Relaxed structures from a DFT study of these cases:
- a single Ru adatom on TiN(111), with a full layer of NH in the places of the next N
- a 2-atom Ru cluster on TiN(111), with a full layer of NH in the places of the next N
- a 3-atom Ru cluster on TiN(111), with a full layer of NH in the places of the next N
- a 4-atom Ru cluster on TiN(111), with a full layer of NH in the places of the next N
- a 5-atom Ru cluster on TiN(111), with a full layer of NH in the places of the next N
- a 6-atom Ru cluster on TiN(111), with a full layer of NH in the places of the next N

They can include metastable forms and reference structures, such as a clean host or a free molecule. Learned potentials proposed many of the starting structures, and made any amorphous part.

A slab (H12N48O12Ru2Ti48), relaxed in r2SCAN+rVV10 with the first 48 atoms held:
122
Lattice="10.3475 0 0 -5.1737 8.9612 0 0 0 28.9" pbc="T T F"
O 1.725 0 2
O 6.898 0 2
O -0.862 1.494 2
O 4.311 1.494 2
O 1.725 2.987 2
O 6.898 2.987 2
O -0.862 4.481 2
O 4.311 4.481 2
O -3.449 5.974 2
O 1.725 5.974 2
O -0.862 7.468 2
O 4.311 7.468 2
Ti 3.449 0 2.95
Ti 8.623 0 2.95
Ti 0.862 1.494 2.95
Ti 6.036 1.494 2.95
Ti -1.725 2.987 2.95
Ti 3.449 2.987 2.95
Ti 0.862 4.481 2.95
Ti 6.036 4.481 2.95
Ti -1.725 5.974 2.95
Ti 3.449 5.974 2.95
Ti -4.312 7.468 2.95
Ti 0.862 7.468 2.95
N 0 0 4.17
N 5.174 0 4.17
N 2.587 1.494 4.17
N 7.761 1.494 4.17
N 0 2.987 4.17
N 5.174 2.987 4.17
N -2.587 4.481 4.17
N 2.587 4.481 4.17
N 0 5.974 4.17
N 5.174 5.974 4.17
N -2.587 7.468 4.17
N 2.587 7.468 4.17
Ti 1.725 0 5.389
Ti 6.898 0 5.389
Ti -0.862 1.494 5.389
Ti 4.311 1.494 5.389
Ti 1.725 2.987 5.389
Ti 6.898 2.987 5.389
Ti -0.862 4.481 5.389
Ti 4.311 4.481 5.389
Ti -3.449 5.974 5.389
Ti 1.725 5.974 5.389
Ti -0.862 7.468 5.389
Ti 4.311 7.468 5.389
N 0.855 1.491 6.597
N 6.039 1.489 6.606
N 3.449 2.995 6.603
N 8.62 2.985 6.6
N 0.864 4.489 6.607
N 6.029 4.483 6.614
N -1.718 5.98 6.607
N 3.443 5.981 6.616
N 0.878 7.473 6.614
N 6.031 7.465 6.606
N -1.716 8.956 6.609
N 3.447 8.953 6.616
Ti 2.575 1.504 7.778
Ti 7.755 1.509 7.799
Ti -0.004 2.999 7.793
Ti 5.165 2.968 7.802
Ti -2.565 4.487 7.789
Ti 2.588 4.484 7.837
Ti 0.013 6.008 7.817
Ti 5.162 5.984 7.846
Ti -2.6 7.459 7.814
Ti -5.153 8.955 7.809
Ti 0.018 8.956 7.843
Ti 2.588 7.46 7.883
N 6.906 0.01 9.043
N -0.867 1.503 9.015
N 4.334 1.493 9.026
N 1.719 2.964 9.018
N 6.882 2.997 9.032
N -0.879 4.469 9.017
N 6.888 5.987 9.036
N 4.319 7.483 9.036
N -3.426 8.94 9.034
N 4.28 4.505 9.054
N 1.716 5.972 9.102
N -0.824 7.447 9.059
Ti 8.648 0.057 10.246
Ti 0.892 1.493 10.221
Ti 3.464 2.961 10.246
Ti 0.822 4.428 10.225
Ti 6.009 4.496 10.213
Ti -1.703 8.952 10.206
Ti -1.765 5.95 10.26
Ti 6.073 1.497 10.374
Ti 8.561 2.909 10.354
Ti 3.358 5.933 10.428
Ti 0.875 7.373 10.447
Ti -4.316 7.488 10.365
N 2.619 1.48 11.31
N 0.016 2.969 11.317
N 5.153 3.001 11.331
N 2.556 4.356 11.335
N 7.721 4.505 11.326
N -0.099 5.88 11.344
N -2.567 7.466 11.333
N 7.77 1.638 11.416
N 0.149 0.086 11.48
N 5.192 5.929 11.46
N -0.044 8.958 11.467
N 2.207 6.862 12.078
Ru 4.125 7.557 12.122
Ru 1.893 8.915 12.159
H 4.543 0.047 12.3
H 0.434 0.651 12.279
H 2.601 1.502 12.325
H -0.049 2.945 12.329
H 5.196 2.987 12.345
H 2.494 4.286 12.344
H 7.714 4.391 12.334
H 5.536 5.468 12.302
H -2.564 7.481 12.348
H -0.139 5.782 12.352
H 1.832 6.197 12.752
H 3.367 8.834 13.115

A slab (H12N48O12Ru3Ti48), relaxed in r2SCAN+rVV10 with the first 48 atoms held:
123
Lattice="10.3475 0 0 -5.1737 8.9612 0 0 0 28.9" pbc="T T F"
O 1.725 0 2
O 6.898 0 2
O -0.862 1.494 2
O 4.311 1.494 2
O 1.725 2.987 2
O 6.898 2.987 2
O -0.862 4.481 2
O 4.311 4.481 2
O -3.449 5.974 2
O 1.725 5.974 2
O -0.862 7.468 2
O 4.311 7.468 2
Ti 3.449 0 2.95
Ti 8.623 0 2.95
Ti 0.862 1.494 2.95
Ti 6.036 1.494 2.95
Ti -1.725 2.987 2.95
Ti 3.449 2.987 2.95
Ti 0.862 4.481 2.95
Ti 6.036 4.481 2.95
Ti -1.725 5.974 2.95
Ti 3.449 5.974 2.95
Ti -4.312 7.468 2.95
Ti 0.862 7.468 2.95
N 0 0 4.17
N 5.174 0 4.17
N 2.587 1.494 4.17
N 7.761 1.494 4.17
N 0 2.987 4.17
N 5.174 2.987 4.17
N -2.587 4.481 4.17
N 2.587 4.481 4.17
N 0 5.974 4.17
N 5.174 5.974 4.17
N -2.587 7.468 4.17
N 2.587 7.468 4.17
Ti 1.725 0 5.389
Ti 6.898 0 5.389
Ti -0.862 1.494 5.389
Ti 4.311 1.494 5.389
Ti 1.725 2.987 5.389
Ti 6.898 2.987 5.389
Ti -0.862 4.481 5.389
Ti 4.311 4.481 5.389
Ti -3.449 5.974 5.389
Ti 1.725 5.974 5.389
Ti -0.862 7.468 5.389
Ti 4.311 7.468 5.389
N 8.626 0.002 6.604
N 0.859 1.492 6.604
N 6.036 1.493 6.609
N -1.73 2.995 6.613
N 3.444 2.979 6.613
N 0.862 4.481 6.609
N 6.033 4.482 6.604
N -1.725 5.978 6.604
N 3.452 5.973 6.604
N -4.311 7.468 6.607
N 0.872 7.467 6.613
N -1.725 8.958 6.604
Ti -0.016 0.027 7.822
Ti 5.153 0.005 7.813
Ti 2.572 1.468 7.846
Ti 7.766 1.474 7.813
Ti 0.014 2.972 7.813
Ti 5.188 3.001 7.813
Ti -2.602 4.506 7.847
Ti 2.592 4.5 7.813
Ti 5.158 5.947 7.822
Ti -0.02 5.969 7.813
Ti -2.556 7.467 7.822
Ti 2.616 7.468 7.847
N 1.734 0.017 9.005
N 6.936 0.005 9.041
N 4.296 1.458 9.041
N 1.701 2.956 9.041
N 6.875 3.017 9.042
N -0.877 4.516 9.041
N -3.439 5.957 9.005
N 1.762 5.969 9.042
N 4.291 7.468 9.005
N -0.876 1.517 9.076
N 4.298 4.457 9.076
N -0.835 7.468 9.076
Ti -4.312 7.467 10.031
Ti 6.037 1.493 10.238
Ti 3.419 2.935 10.223
Ti -1.755 3.039 10.223
Ti 0.861 4.481 10.238
Ti 0.922 7.467 10.223
Ti 8.664 0.05 10.374
Ti 0.798 1.484 10.374
Ti 5.972 4.49 10.374
Ti 3.489 5.923 10.375
Ti -1.702 6.034 10.374
Ti -1.701 8.901 10.374
N 5.261 0.018 11.321
N 7.701 1.56 11.321
N 5.145 2.902 11.32
N -0.028 3.072 11.321
N 2.527 4.413 11.32
N 0.088 5.955 11.32
N 2.589 1.498 11.487
N -2.584 4.476 11.487
N 2.581 7.467 11.487
N -0.308 0.533 11.991
N 4.866 5.441 11.992
N -1.972 7.467 11.991
Ru -3.604 6.241 12.094
Ru 4.62 7.468 12.094
Ru -3.604 8.694 12.094
H 5.266 0.054 12.334
H 7.668 1.546 12.334
H 2.872 1.988 12.333
H 5.175 2.88 12.334
H 0.001 3.094 12.335
H -2.301 3.986 12.333
H 2.493 4.428 12.334
H 0.092 5.92 12.334
H 2.015 7.468 12.332
H -0.675 1.169 12.694
H 4.499 4.805 12.695
H -1.238 7.467 12.694

A slab (H12N48O12Ru3Ti48, net moment 2.6 μB), relaxed in r2SCAN+rVV10 with the first 48 atoms held:
123
Lattice="10.3475 0 0 -5.1737 8.9612 0 0 0 28.9" pbc="T T F"
O 1.725 0 2
O 6.898 0 2
O -0.862 1.494 2
O 4.311 1.494 2
O 1.725 2.987 2
O 6.898 2.987 2
O -0.862 4.481 2
O 4.311 4.481 2
O -3.449 5.974 2
O 1.725 5.974 2
O -0.862 7.468 2
O 4.311 7.468 2
Ti 3.449 0 2.95
Ti 8.623 0 2.95
Ti 0.862 1.494 2.95
Ti 6.036 1.494 2.95
Ti -1.725 2.987 2.95
Ti 3.449 2.987 2.95
Ti 0.862 4.481 2.95
Ti 6.036 4.481 2.95
Ti -1.725 5.974 2.95
Ti 3.449 5.974 2.95
Ti -4.312 7.468 2.95
Ti 0.862 7.468 2.95
N 0 0 4.17
N 5.174 0 4.17
N 2.587 1.494 4.17
N 7.761 1.494 4.17
N 0 2.987 4.17
N 5.174 2.987 4.17
N -2.587 4.481 4.17
N 2.587 4.481 4.17
N 0 5.974 4.17
N 5.174 5.974 4.17
N -2.587 7.468 4.17
N 2.587 7.468 4.17
Ti 1.725 0 5.389
Ti 6.898 0 5.389
Ti -0.862 1.494 5.389
Ti 4.311 1.494 5.389
Ti 1.725 2.987 5.389
Ti 6.898 2.987 5.389
Ti -0.862 4.481 5.389
Ti 4.311 4.481 5.389
Ti -3.449 5.974 5.389
Ti 1.725 5.974 5.389
Ti -0.862 7.468 5.389
Ti 4.311 7.468 5.389
N 3.445 0.001 6.602
N 0.858 1.49 6.609
N 6.038 1.491 6.602
N -1.722 2.982 6.602
N 3.447 2.992 6.605
N 0.867 4.483 6.608
N 6.038 4.486 6.607
N -1.722 5.979 6.605
N 3.453 5.975 6.622
N 0.866 7.469 6.614
N 6.032 7.465 6.617
N 3.448 8.953 6.62
Ti 5.161 0.013 7.822
Ti 2.587 1.497 7.809
Ti 7.755 1.501 7.817
Ti -0.003 2.99 7.823
Ti 5.172 2.99 7.807
Ti -2.57 4.478 7.803
Ti 2.581 4.474 7.838
Ti 0.007 5.969 7.825
Ti -2.578 7.471 7.826
Ti 5.175 8.956 7.84
Ti 5.181 5.976 7.861
Ti 2.587 7.455 7.871
N 6.901 0 9.042
N 4.313 1.494 9.028
N 9.481 1.493 9.042
N 1.719 2.98 9.045
N 6.902 2.992 9.031
N -0.859 4.482 9.032
N -3.445 5.993 9.045
N -0.857 7.47 9.036
N 4.297 4.502 9.065
N 1.74 5.968 9.083
N 4.302 7.444 9.097
N -3.46 8.944 9.053
Ti 0.88 1.519 10.244
Ti 3.516 2.952 10.211
Ti 6.064 4.437 10.215
Ti -1.771 5.977 10.21
Ti 0.799 7.481 10.246
Ti 3.43 0.004 10.253
Ti 8.63 0.042 10.315
Ti 6.043 1.476 10.27
Ti -1.7 2.994 10.262
Ti 0.848 4.497 10.251
Ti 3.418 5.931 10.39
Ti 6.032 7.463 10.382
N 5.144 0.024 11.34
N 2.594 1.507 11.346
N 0.008 2.991 11.348
N 5.197 2.972 11.333
N -2.563 4.475 11.346
N 7.758 1.525 11.354
N -2.568 7.469 11.362
N 2.47 7.626 11.401
N 0.041 0.07 11.491
N 2.567 4.385 11.5
N 0.005 5.938 11.513
N 5.311 5.868 11.494
H 2.312 3.497 11.955
H -0.808 5.558 12.038
H 1.85 7.731 12.244
H 0.352 0.615 12.295
H 5.165 2.95 12.349
H 5.704 5.348 12.28
Ru 4.221 7.36 12.271
H 5.125 0.018 12.357
H 2.683 1.415 12.355
H 7.731 1.573 12.368
H -0.021 3.066 12.362
H 7.74 4.399 12.359
H -2.486 7.468 12.375
Ru 2.869 5.428 13.19
Ru 0.849 6.219 13.389

A slab (H12N48O12Ru3Ti48, net moment 2.1 μB), relaxed in RPBE with the first 48 atoms held:
123
Lattice="10.3475 0 0 -5.1737 8.9612 0 0 0 28.9" pbc="T T F"
O 1.725 0 2
O 6.898 0 2
O -0.862 1.494 2
O 4.311 1.494 2
O 1.725 2.987 2
O 6.898 2.987 2
O -0.862 4.481 2
O 4.311 4.481 2
O -3.449 5.974 2
O 1.725 5.974 2
O -0.862 7.468 2
O 4.311 7.468 2
Ti 3.449 0 2.95
Ti 8.623 0 2.95
Ti 0.862 1.494 2.95
Ti 6.036 1.494 2.95
Ti -1.725 2.987 2.95
Ti 3.449 2.987 2.95
Ti 0.862 4.481 2.95
Ti 6.036 4.481 2.95
Ti -1.725 5.974 2.95
Ti 3.449 5.974 2.95
Ti -4.312 7.468 2.95
Ti 0.862 7.468 2.95
N 0 0 4.17
N 5.174 0 4.17
N 2.587 1.494 4.17
N 7.761 1.494 4.17
N 0 2.987 4.17
N 5.174 2.987 4.17
N -2.587 4.481 4.17
N 2.587 4.481 4.17
N 0 5.974 4.17
N 5.174 5.974 4.17
N -2.587 7.468 4.17
N 2.587 7.468 4.17
Ti 1.725 0 5.389
Ti 6.898 0 5.389
Ti -0.862 1.494 5.389
Ti 4.311 1.494 5.389
Ti 1.725 2.987 5.389
Ti 6.898 2.987 5.389
Ti -0.862 4.481 5.389
Ti 4.311 4.481 5.389
Ti -3.449 5.974 5.389
Ti 1.725 5.974 5.389
Ti -0.862 7.468 5.389
Ti 4.311 7.468 5.389
N 3.446 0.002 6.636
N 0.856 1.49 6.642
N 6.038 1.492 6.635
N -1.723 2.983 6.636
N 3.447 2.99 6.637
N 0.867 4.482 6.641
N 6.039 4.486 6.639
N -1.72 5.979 6.639
N 0.867 7.469 6.646
N 6.032 7.466 6.649
N 3.453 5.975 6.653
N 3.448 8.954 6.652
Ti 5.163 0.012 7.877
Ti 2.582 1.496 7.868
Ti 7.754 1.5 7.876
Ti -0.001 2.99 7.886
Ti 5.173 2.993 7.861
Ti -2.57 4.479 7.861
Ti 2.585 4.472 7.887
Ti 0.008 5.967 7.881
Ti 5.18 5.976 7.912
Ti -2.581 7.472 7.88
Ti 2.59 7.455 7.922
Ti 5.173 8.955 7.894
N 4.31 1.5 9.101
N 9.479 1.49 9.115
N 1.719 2.978 9.118
N 6.901 2.994 9.104
N -0.858 4.483 9.109
N 4.295 4.503 9.136
N -3.439 5.994 9.12
N -0.855 7.47 9.11
N -3.46 8.946 9.125
N 1.725 8.955 9.118
N 1.743 5.966 9.154
N 4.302 7.445 9.169
Ti 3.436 0.004 10.343
Ti 0.874 1.51 10.34
Ti 3.504 2.953 10.309
Ti 6.054 4.442 10.304
Ti 0.857 4.487 10.345
Ti -1.766 5.982 10.32
Ti 0.803 7.474 10.347
Ti 8.619 0.045 10.406
Ti 6.04 1.48 10.361
Ti -1.705 2.997 10.354
Ti 3.414 5.929 10.47
Ti -4.306 7.466 10.464
N 5.194 2.974 11.448
N 5.138 0.029 11.454
N 2.593 1.51 11.467
N 7.753 1.529 11.473
N 0.004 2.989 11.462
N -2.563 4.474 11.469
N -2.567 7.476 11.48
N 2.468 7.625 11.533
N 0.038 0.058 11.631
N 5.319 5.881 11.628
N 2.559 4.414 11.658
N 0.005 5.926 11.654
H 2.409 3.49 12.106
H -0.771 5.38 12.094
H 0.349 0.603 12.441
H 5.696 5.346 12.418
Ru 4.198 7.342 12.402
H 1.804 7.643 12.385
H 2.678 1.394 12.479
H 7.729 1.568 12.492
H 5.168 2.946 12.469
H -0.005 3.056 12.483
H 7.718 4.406 12.487
H -2.49 7.469 12.498
H -0.024 8.96 12.478
Ru 2.784 5.47 13.385
Ru 0.751 6.288 13.531

A slab (H12N48O12Ru3Ti48, net moment 2.2 μB), relaxed in PBEsol with the first 48 atoms held:
123
Lattice="10.3475 0 0 -5.1737 8.9612 0 0 0 28.9" pbc="T T F"
O 1.725 0 2
O 6.898 0 2
O -0.862 1.494 2
O 4.311 1.494 2
O 1.725 2.987 2
O 6.898 2.987 2
O -0.862 4.481 2
O 4.311 4.481 2
O -3.449 5.974 2
O 1.725 5.974 2
O -0.862 7.468 2
O 4.311 7.468 2
Ti 3.449 0 2.95
Ti 8.623 0 2.95
Ti 0.862 1.494 2.95
Ti 6.036 1.494 2.95
Ti -1.725 2.987 2.95
Ti 3.449 2.987 2.95
Ti 0.862 4.481 2.95
Ti 6.036 4.481 2.95
Ti -1.725 5.974 2.95
Ti 3.449 5.974 2.95
Ti -4.312 7.468 2.95
Ti 0.862 7.468 2.95
N 0 0 4.17
N 5.174 0 4.17
N 2.587 1.494 4.17
N 7.761 1.494 4.17
N 0 2.987 4.17
N 5.174 2.987 4.17
N -2.587 4.481 4.17
N 2.587 4.481 4.17
N 0 5.974 4.17
N 5.174 5.974 4.17
N -2.587 7.468 4.17
N 2.587 7.468 4.17
Ti 1.725 0 5.389
Ti 6.898 0 5.389
Ti -0.862 1.494 5.389
Ti 4.311 1.494 5.389
Ti 1.725 2.987 5.389
Ti 6.898 2.987 5.389
Ti -0.862 4.481 5.389
Ti 4.311 4.481 5.389
Ti -3.449 5.974 5.389
Ti 1.725 5.974 5.389
Ti -0.862 7.468 5.389
Ti 4.311 7.468 5.389
N 3.449 0.001 6.593
N 0.86 1.49 6.591
N 6.038 1.491 6.591
N -1.723 2.986 6.586
N 3.448 2.989 6.591
N 0.867 4.484 6.595
N 6.035 4.486 6.594
N -1.72 5.979 6.594
N 3.451 5.976 6.607
N 0.869 7.468 6.606
N 6.031 7.465 6.601
N 3.447 8.954 6.605
Ti 5.168 0.008 7.811
Ti 2.582 1.495 7.795
Ti 7.758 1.506 7.794
Ti -0.003 2.986 7.8
Ti 5.174 2.987 7.785
Ti -2.575 4.477 7.785
Ti 2.59 4.476 7.804
Ti 0.006 5.972 7.81
Ti 5.178 5.978 7.834
Ti -2.588 7.473 7.797
Ti -5.169 8.957 7.806
Ti 2.59 7.459 7.851
N -0.861 1.506 8.993
N 4.313 1.494 8.998
N 1.723 2.974 9.004
N 6.896 2.993 9.002
N -0.862 4.481 8.997
N 4.289 4.502 9.034
N -3.445 5.99 9.01
N 4.304 7.446 9.046
N -0.845 7.468 9.017
N -3.454 8.944 9.015
N 1.722 8.953 9.012
N 1.738 5.968 9.059
Ti 8.636 0.075 10.224
Ti 0.872 1.497 10.201
Ti 6.045 1.481 10.221
Ti 3.504 2.942 10.173
Ti -1.716 3.002 10.216
Ti 6.044 4.444 10.174
Ti 0.856 4.454 10.175
Ti -1.777 5.981 10.175
Ti -1.732 8.958 10.21
Ti 0.804 7.439 10.304
Ti -4.298 7.465 10.301
Ti 3.398 5.918 10.355
N 5.135 0.026 11.321
N 2.593 1.506 11.308
N 7.754 1.534 11.304
N 0.001 2.987 11.296
N 5.189 2.971 11.291
N -2.57 4.475 11.31
N -2.573 7.47 11.315
N 2.526 7.677 11.328
N -0.048 5.885 11.431
N 0.049 0.071 11.454
N 2.531 4.369 11.472
N 5.3 5.884 11.46
H 2.4 3.442 11.941
H -0.755 5.265 11.905
Ru 4.232 7.386 12.167
H 1.835 7.79 12.218
H 5.15 0.086 12.348
H 0.374 0.627 12.26
H 2.679 1.373 12.321
H 7.747 1.538 12.327
H 0.005 3.05 12.32
H 5.154 2.958 12.316
H 7.703 4.418 12.332
H 5.678 5.342 12.255
H -2.5 7.446 12.337
Ru 2.757 5.571 13.023
Ru 0.786 6.512 13.099

A slab (H12N48O12Ru4Ti48), relaxed in r2SCAN+rVV10 with the first 48 atoms held:
124
Lattice="10.3475 0 0 -5.1737 8.9612 0 0 0 28.9" pbc="T T F"
O 1.725 0 2
O 6.898 0 2
O -0.862 1.494 2
O 4.311 1.494 2
O 1.725 2.987 2
O 6.898 2.987 2
O -0.862 4.481 2
O 4.311 4.481 2
O -3.449 5.974 2
O 1.725 5.974 2
O -0.862 7.468 2
O 4.311 7.468 2
Ti 3.449 0 2.95
Ti 8.623 0 2.95
Ti 0.862 1.494 2.95
Ti 6.036 1.494 2.95
Ti -1.725 2.987 2.95
Ti 3.449 2.987 2.95
Ti 0.862 4.481 2.95
Ti 6.036 4.481 2.95
Ti -1.725 5.974 2.95
Ti 3.449 5.974 2.95
Ti -4.312 7.468 2.95
Ti 0.862 7.468 2.95
N 0 0 4.17
N 5.174 0 4.17
N 2.587 1.494 4.17
N 7.761 1.494 4.17
N 0 2.987 4.17
N 5.174 2.987 4.17
N -2.587 4.481 4.17
N 2.587 4.481 4.17
N 0 5.974 4.17
N 5.174 5.974 4.17
N -2.587 7.468 4.17
N 2.587 7.468 4.17
Ti 1.725 0 5.389
Ti 6.898 0 5.389
Ti -0.862 1.494 5.389
Ti 4.311 1.494 5.389
Ti 1.725 2.987 5.389
Ti 6.898 2.987 5.389
Ti -0.862 4.481 5.389
Ti 4.311 4.481 5.389
Ti -3.449 5.974 5.389
Ti 1.725 5.974 5.389
Ti -0.862 7.468 5.389
Ti 4.311 7.468 5.389
N 0.863 1.487 6.608
N 6.03 1.495 6.606
N 3.445 2.988 6.608
N 8.619 2.985 6.604
N 0.858 4.478 6.606
N 6.039 4.483 6.609
N -1.718 5.977 6.609
N 3.447 5.971 6.611
N -4.301 7.466 6.617
N 0.863 7.468 6.617
N -1.72 8.96 6.609
N 3.445 8.959 6.61
Ti 5.165 0.027 7.841
Ti 2.594 1.478 7.801
Ti 7.742 1.503 7.829
Ti -0.006 2.976 7.806
Ti 5.17 2.991 7.81
Ti -2.574 4.497 7.797
Ti 2.566 4.47 7.833
Ti -0.005 5.948 7.83
Ti 5.172 5.976 7.807
Ti 2.614 7.459 7.825
Ti 5.171 8.951 7.809
Ti -2.558 7.466 7.852
N 6.899 0.017 9.03
N 9.465 1.463 9.025
N 1.695 2.986 9.034
N 6.869 2.984 9.039
N 4.297 4.513 9.033
N 1.739 5.961 9.05
N -0.87 7.468 9.002
N 4.308 1.501 9.074
N -0.859 4.472 9.067
N -3.412 5.995 9.055
N 4.331 7.466 9.082
N -3.419 8.937 9.057
Ti 0.854 7.475 10.109
Ti 0.864 1.495 10.188
Ti 3.43 2.996 10.203
Ti 8.605 2.974 10.216
Ti 6.054 4.482 10.2
Ti 8.614 0.066 10.285
Ti 3.469 5.923 10.311
Ti 6.04 7.454 10.338
Ti 3.481 0.043 10.393
Ti 5.99 1.513 10.401
Ti 0.842 4.46 10.362
Ti -1.67 5.949 10.379
N 2.513 1.532 11.316
N -0.008 2.902 11.317
N 5.162 3.08 11.318
N 7.731 4.448 11.318
N 2.481 7.48 11.402
N 0.039 0.027 11.451
N 7.8 1.617 11.488
N 2.618 4.353 11.487
N 5.294 5.91 11.484
N -2.585 7.471 11.505
N -0.218 5.474 11.928
N 4.854 0.539 11.987
Ru -0.588 7.467 12.078
Ru 1.632 8.927 12.208
H 0.27 0.596 12.266
H 2.466 1.579 12.329
H 8.161 2.094 12.315
H 0 2.881 12.332
H 5.159 3.09 12.333
H 2.975 3.848 12.297
H 7.686 4.423 12.332
H 5.553 5.328 12.278
Ru 1.705 6.014 12.302
Ru 4.119 7.434 12.269
H -3.117 7.452 12.375
H -0.585 4.826 12.627
H 4.444 1.169 12.675
H 3.259 6.278 13.29

A slab (H12N48O12Ru4Ti48), relaxed in r2SCAN+rVV10 with the first 48 atoms held:
124
Lattice="10.3475 0 0 -5.1737 8.9612 0 0 0 28.9" pbc="T T F"
O 1.725 0 2
O 6.898 0 2
O -0.862 1.494 2
O 4.311 1.494 2
O 1.725 2.987 2
O 6.898 2.987 2
O -0.862 4.481 2
O 4.311 4.481 2
O -3.449 5.974 2
O 1.725 5.974 2
O -0.862 7.468 2
O 4.311 7.468 2
Ti 3.449 0 2.95
Ti 8.623 0 2.95
Ti 0.862 1.494 2.95
Ti 6.036 1.494 2.95
Ti -1.725 2.987 2.95
Ti 3.449 2.987 2.95
Ti 0.862 4.481 2.95
Ti 6.036 4.481 2.95
Ti -1.725 5.974 2.95
Ti 3.449 5.974 2.95
Ti -4.312 7.468 2.95
Ti 0.862 7.468 2.95
N 0 0 4.17
N 5.174 0 4.17
N 2.587 1.494 4.17
N 7.761 1.494 4.17
N 0 2.987 4.17
N 5.174 2.987 4.17
N -2.587 4.481 4.17
N 2.587 4.481 4.17
N 0 5.974 4.17
N 5.174 5.974 4.17
N -2.587 7.468 4.17
N 2.587 7.468 4.17
Ti 1.725 0 5.389
Ti 6.898 0 5.389
Ti -0.862 1.494 5.389
Ti 4.311 1.494 5.389
Ti 1.725 2.987 5.389
Ti 6.898 2.987 5.389
Ti -0.862 4.481 5.389
Ti 4.311 4.481 5.389
Ti -3.449 5.974 5.389
Ti 1.725 5.974 5.389
Ti -0.862 7.468 5.389
Ti 4.311 7.468 5.389
N 3.454 0.002 6.61
N 8.624 0.002 6.608
N 0.855 1.493 6.613
N 6.037 1.496 6.608
N -1.727 2.997 6.605
N 3.443 2.98 6.611
N 0.862 4.476 6.606
N 6.03 4.475 6.61
N -1.722 5.983 6.604
N 3.445 5.959 6.612
N -4.307 7.467 6.609
N 0.868 7.469 6.611
Ti 5.178 0.003 7.816
Ti 2.585 1.479 7.819
Ti 7.762 1.52 7.822
Ti -0.017 3.009 7.823
Ti 5.144 2.978 7.808
Ti -2.593 4.503 7.805
Ti 0.012 5.963 7.793
Ti 5.166 5.976 7.804
Ti -2.564 7.481 7.843
Ti 2.605 7.456 7.801
Ti 5.168 8.934 7.821
Ti 2.572 4.451 7.853
N 6.929 0.007 9.028
N 9.477 1.496 9.033
N 1.73 2.988 9.002
N 6.903 3.004 9.034
N 6.877 6.003 9.027
N -0.848 7.493 9.04
N -3.436 8.957 9.047
N 4.321 1.486 9.074
N -0.872 4.48 9.062
N 4.276 4.46 9.06
N 1.725 5.932 9.055
N 4.302 7.455 9.083
Ti 0.865 1.503 10.114
Ti 6.038 4.474 10.191
Ti -1.724 5.995 10.208
Ti 0.851 7.453 10.191
Ti 8.57 0.036 10.268
Ti 6.148 1.503 10.339
Ti 3.444 5.959 10.323
Ti -4.269 7.434 10.263
Ti 3.487 0.015 10.381
Ti 3.467 2.925 10.383
Ti -1.74 3.012 10.361
Ti 0.809 4.452 10.38
N 5.22 3.027 11.33
N 7.689 4.533 11.316
N -0.003 6.019 11.32
N 0.078 8.905 11.328
N 0.04 0.129 11.424
N 7.658 1.51 11.399
N 2.542 7.428 11.445
N 2.585 4.478 11.497
N 5.168 5.925 11.453
N -2.504 7.375 11.484
N 3.142 1.444 11.946
N -0.331 3.418 11.933
Ru 1.585 2.758 12.072
H 5.562 5.426 12.249
H 1.915 7.56 12.236
Ru 1.703 0.05 12.294
Ru 9.443 1.504 12.304
H 5.33 3.017 12.339
H 7.672 4.511 12.331
H -0.013 6.087 12.333
H -2.284 6.797 12.294
H 0.166 8.949 12.338
H 2.845 4.931 12.372
Ru 4.415 7.67 12.352
H -0.705 4.068 12.628
H 3.878 1.436 12.654
H 8.909 0.013 13.3
H -4.471 7.783 13.306
